First-principles data

Zn on La's site in hexagonal La2O3 (P-3m1) (charge +1, spin 1, about Cs symmetry, nucleus: La with 7 O at 2.34 to 2.79 Å, 2.79 Å from the atom with the most spin, mean of 2 alike) was studied in DD-PBE0 on HSE06 geometries (remark: a lower, rearranged state exists; the isotropic part lacks core polarization), where its ¹³⁹La Fermi contact hyperfine coupling equals -5.78 MHz and its lanthanum-139 axial hyperfine parameter b (with A∥ = a + 2b) equals -0.54 MHz.